With r²SCAN+rVV10, we obtain for Co₅Se₈ in No. 119 an electronic DOS in a window of about ±0.4 eV centered on the Fermi energy of 0.554 states/eV per atom. With DFT (PBEsol), we obtain for a Zn_Ga center in BaGaS₄Sb in No. 11 (1/4 substitution) a substitution energy E_sub of 1.30 eV.